Calculations on a tantalum substitutional on hafnium (Ta_Hf) in CdI2-type hafnium disulfide with hybrid DFT (HSE06) yield a zero-phonon line for hole capture in charge state 0 of 1.49 eV, a lattice reorganization energy λ (h⁺ capture, initial q = 0) of 0.31 eV, a mean phonon energy of the q → q + 1 hole-capture transition with q = 0 of 35 meV, a S (Huang–Rhys, lower bound) for h⁺ capture at q = 0 of 8.7, a ΔE_b (classical, nonradiative hole capture, q = 0) of 1.14 eV and an emission peak energy for radiative hole capture in charge state 0 of 1.18 eV.